Calculated properties

1. TiCu3Al2 (P63/mmc), neutral Al-on-Cu antisite (11-fold site), 48-atom cell, from the pure elements: BEEF-vdW (remark: doubtful: it includes the strain energy of another functional's geometry) formation energy 0.3 eV
2. In6GaNAs6 (P1), neutral As-on-In antisite (site 3 of 6), 42-atom cell, from the pure elements: MACE-MPA-0+D3(BJ) (machine-learned potential) formation energy 1.3 eV
3. ordered Mg0.5Cd0.25Zn0.25S (P3m1), neutral Mg_i center, 48-atom supercell, elemental reference states: optPBE-vdW (remark: doubtful: it includes the strain energy of another functional's geometry) formation energy 1.2 eV
4. Rb2AgAsS4 (P-1), neutral V_Ag center, 32-atom supercell, elemental reference states: r2SCAN+D4+SOC (remark: doubtful: it includes the strain energy of another functional's geometry) formation energy 1.3 eV
5. PtCuAl2 (Fm-3m), neutral Pt_Cu center, 32-atom supercell, elemental reference states: GGA-PBEsol formation energy -1.2 eV
6. ordered In0.875Al0.125P0.125As0.875 (Pmm2), neutral P_In center (site 4 of 7), 32-atom supercell, elemental reference states: HSE (remark: doubtful: it includes the strain energy of another functional's geometry) formation energy 2.8 eV
7. Mg3Cd5Se8 (Pm), neutral Se vacancy (site 1 of 6), 32-atom cell, from the pure elements: PET-OMat-S (machine-learned potential) formation energy 2.8 eV
8. GaAl2BAs4 (Pmm2), neutral As_Al center, 64-atom supercell, elemental reference states: r2SCAN+D4 (remark: doubtful: it includes the strain energy of another functional's geometry) formation energy 2.9 eV
9. Rb2PdSe2 (Immm), neutral V_Rb center, 35-atom supercell, elemental reference states: SevenNet-l3i5+D3(BJ) (machine-learned potential) formation energy 2.2 eV
10. ordered Cd0.25Zn0.75S0.5Te0.5 (Pm), neutral Te_Zn center (site 3 of 3), 32-atom supercell, elemental reference states: GGA-PBEsol formation energy 2.8 eV
11. ordered Sn0.5Ge0.5Se0.25Te0.75 (R3m), neutral Se_Sn center (3-fold site), 32-atom supercell, elemental reference states: DFT-LDA (remark: doubtful: it includes the strain energy of another functional's geometry) formation energy 1.7 eV
12. ZrMoS4 (P-3m1), neutral S_i center, 48-atom supercell, elemental reference states: MS1 (remark: doubtful: it includes the strain energy of another functional's geometry) formation energy 2.1 eV
13. ordered Cd0.75Zn0.25S (Amm2), neutral V_Cd center (site 1 of 2), 32-atom supercell, elemental reference states: MACE-MPA-0 (machine-learned potential) formation energy 2.6 eV
14. CaPt3Cu2 (P6/mmm), neutral Ca_Cu center, 36-atom supercell, elemental reference states: GGA-PBEsol formation energy -0.2 eV
15. Zr4ZnO2 (P21/m), neutral Zr_Zn center, 28-atom supercell, elemental reference states: PET-OMat-S (machine-learned potential) formation energy 2.1 eV
16. La3InO3 (C2/m), neutral V_La center (site 1 of 3), 28-atom supercell, elemental reference states: vdW-DF (remark: doubtful: it includes the strain energy of another functional's geometry) formation energy 3.0 eV
17. MgFe2 (Fd-3m), neutral V_Fe center, 24-atom simulation cell, Mg-rich chemical potentials: HSE (remark: doubtful: it includes the strain energy of another functional's geometry) formation energy 1.3 eV
18. TiIrSi (P31m), neutral Si vacancy (next to 6 Ir and 3 Ti), 27-atom cell, from the pure elements: GGA-PBEsol formation energy 2.6 eV
19. Sc3In3AlN7 (R3m), neutral Al_Sc center (site 3 of 3), 42-atom supercell, elemental reference states: HSE (remark: doubtful: it includes the strain energy of another functional's geometry) formation energy 2.2 eV
20. Pd6NiAg (P4/mmm), neutral Ag_Pd center (next to 4 Ag and 8 Pd), 32-atom supercell, elemental reference states: GGA-PBEsol formation energy 0.0 eV
21. Ru3NiAl6 (Amm2), neutral V_Al center (site 2 of 6), 30-atom supercell, elemental reference states: r²SCAN formation energy 2.3 eV
22. In4Al3P6As (R3m), neutral V_In center (site 2 of 4), 42-atom supercell, elemental reference states: PBEsol+D3(BJ) (remark: doubtful: it includes the strain energy of another functional's geometry) formation energy 4.3 eV
23. VIr7 (Fm-3m), neutral O_i center, 32-atom simulation cell, Ir-rich chemical potentials: GGA-PBEsol (remark: doubtful) formation energy 0.9 eV
24. SrSn2Te3 (P-3m1), neutral V_Sn center, 24-atom supercell, elemental reference states: HSE (remark: doubtful: it includes the strain energy of another functional's geometry) formation energy 1.6 eV
25. ScHf2Zr4Ti (P4/mmm), neutral Sc_Hf center (next to 4 Ti and 8 Zr), 32-atom supercell, elemental reference states: r²SCAN formation energy 0.0 eV
26. Lu2O2Se (P63/mmc), neutral O_i center, 30-atom supercell, elemental reference states: r2SCAN+D3(BJ) formation energy -0.2 eV
27. NbRhAu (I4mm), neutral Rh_Au center, 27-atom supercell, elemental reference states: r²SCAN formation energy -0.3 eV
28. TiCu3Zn4 (P4/mmm), neutral Zn_Ti center, 32-atom supercell, elemental reference states: PET-MAD-S 1.6 (machine-learned potential) formation energy 0.6 eV
29. Sr2IrZn (R3m), neutral Ir_Zn center, 28-atom supercell, elemental reference states: DFT-LDA (remark: doubtful: it includes the strain energy of another functional's geometry) formation energy 0.6 eV
30. Be12Mo (I4/mmm), neutral Be_Mo center, 52-atom simulation cell, Mo-rich chemical potentials: mBEEF (remark: doubtful: it includes the strain energy of another functional's geometry) formation energy 2.8 eV
31. ordered In0.75Al0.25P0.75Sb0.25 (Pm), neutral Al_Sb center, 32-atom supercell, elemental reference states: r²SCAN formation energy 1.7 eV
32. Sc2In3GaN6 (P3m1), neutral Ga_In center (site 1 of 3), 36-atom supercell, elemental reference states: HSE formation energy -0.4 eV